Computed values

Crystal  Symmetry  System  Theory  Result
Hf₃VC₂N₂  P4mm, no. 99  -  r2SCAN  ρ 11.43 g cm⁻³; nearest-neighbor distance averaged over all atoms 2.177 Å; a 3.213 Å; lattice constant c 8.983 Å; mean V-site bond distance (CN = 6) 2.235 Å
LaNiO₂  P4/mmm, no. 123  -1% biaxial strain in the (100) plane  WC  magnetic moment 0.00 μ_B/atom